Simulation summary

ZrTiSi4 (space group F222) by SCAN → density of states within about 0.2 eV of the Fermi level 0.329 states/eV per atom
orthorhombic GaSc2N3 (space group Immm), at 20 GPa by PBEsol → volume 9.9 Å³ per atom
hexagonal MoSn3Se8 (space group P-6m2) by RPBE → calculated band gap 0.00 eV
orthorhombic BiIn2Br (space group Imm2), +2.25% biaxial strain in the (001) plane by PBEsol → lattice constant a 4.120 Å, lattice constant b 4.577 Å, lattice constant c 13.03 Å, density 7.010 g/cm³, mean distance to the nearest neighbour 2.967 Å, shortest distance from Br to its first shell of neighbours 3.080 Å
PtNi3Si4 (space group Pm) by PBE → volume 13.0 Å³ per atom
MoC (space group P63/mmc) by LAK → volume 10.7 Å³ per atom
Sn2STe (space group Pm) by PET-MAD-S 1.6 (machine-learned potential) → volume 30.1 Å³ per atom
monoclinic Mg2PbSeTe2 (space group Cm), on the lattice of PbCd2SeTe2 by r²SCAN → lowest optical phonon at the zone centre (negative if imaginary) 17.65 cm⁻¹, mean electronic relative permittivity 6.185, long-wavelength refractive index (mean over directions) 2.487
Ba2CaMoO6 (space group I4/m) by LDA → static dielectric constant 27.8
Hf2InC MAX phase (space group P63/mmc) by WC → volume 17.3 Å³ per atom
trigonal MoWSTe3 (space group P3m1), +2.4% biaxial strain in the (0001) plane by rev-vdW-DF2 → energy relative to the unstrained cell 13.20 meV/atom, mean in-plane stress, positive in tension 3.698 GPa
wurtzite MgS (space group P6_3mc), started as Cmc21 by MACE-MPA-0 (machine-learned potential) → elastic Debye temperature 362.2 K
rhombohedral MoIrLi2O6 (space group R3) by PET-OMat-S (machine-learned potential) (remark: without LO-TO splitting) → highest zone-center phonon frequency 789 cm⁻¹
monoclinic Zn2MgO3 (space group Cm), -0.8% biaxial strain in the (001) plane by LDA → volume 11.4 Å³ per atom
Mg2SSe (space group P4/mmm) by WC → mean electron effective mass 0.31 electron masses
trigonal WTiC (space group P3m1), +2% biaxial strain in the (10-10) plane by PBE → volume 12.9 Å³ per atom
trigonal NiBa3Ge5O14 (space group P321) by PBE+U → formation energy -2.45 eV per atom
monoclinic ordered SnSe1.25S0.75 (space group Cm), -0.5% uniaxial strain along [100] by PBE+D3 (remark: doubtful) → hole mass (harmonic mean over directions) 0.720 m_e
monoclinic In3BAl2N6 (space group Cm) by PET-OMAD-S (machine-learned potential) → lowest optical phonon at the zone centre (negative if imaginary) -392.8 cm⁻¹
tetragonal AgCsF2 (space group P4/mmm) by PBE → lowest optical phonon at the zone centre (negative if imaginary) -161.5 cm⁻¹, mean electronic relative permittivity 2.986
tetragonal SnP (space group I4mm), -1% biaxial strain in the (001) plane by PBE → density of states within about 0.2 eV of the Fermi level 0.250 states/eV per atom, mean Fermi velocity 13.34 10⁵ m/s, energy relative to the unstrained cell 2.683 meV/atom, mean in-plane stress, positive in tension -1.877 GPa
tetragonal MnSrO3 (space group I4/mcm), on the lattice of CaMnO3 by PBEsol → net magnetic moment 0.00 μB per atom
hexagonal InBNSb (space group P-6m2) by PBE+D3(BJ) → elastic constant C44 6.33 GPa
hexagonal WHfN2 (space group P-6m2), +3% uniaxial strain along [1-100], other dimensions held by PET-OMat-S (machine-learned potential) → energy relative to the unstrained cell 11.98 meV/atom, uniaxial stress, positive in tension 11.31 GPa
monoclinic ordered W0.25Mo0.75O3 (space group Pm), -2.4% biaxial strain in the (001) plane by rVV10 (remark: doubtful) → lattice constant c 14.74 Å
ScNbCo2Sn2 (space group R3m) by LDA → density 7.841 g/cm³, mean distance to the nearest neighbour 2.534 Å, lattice constant a 4.151 Å, lattice constant c 21.00 Å, mean distance from the Sn site to its first shell of neighbours 2.726 Å
orthorhombic NiFeB2 (space group Imma), +4.5% biaxial strain in the (001) plane by PBEsol → longest distance from B to its first shell of neighbours 2.214 Å, strain normal to the (001) plane -2.957 %
monoclinic PdPtSe4 (space group P2_1/c), -0.5% biaxial strain in the (001) plane by rev-vdW-DF2 → calculated band gap 0.00 eV
rock-salt RbH (space group Fm-3m) by PBE (remark: without LO-TO splitting) → highest zone-center phonon frequency 395 cm⁻¹
tetragonal TaAs (space group I4_1md) by LDA → volume 16.7 Å³ per atom
NaLaZr2O6 (space group Pmm2) by r²SCAN → calculated band gap 4.00 eV
orthorhombic ordered PdGe0.5Si0.5 (space group Pmn2_1), +1.5% biaxial strain in the (001) plane, other dimensions held by PBEsol → density of states within about 0.2 eV of the Fermi level 0.247 states/eV per atom, energy relative to the unstrained cell 6.725 meV/atom, mean in-plane stress, positive in tension 4.666 GPa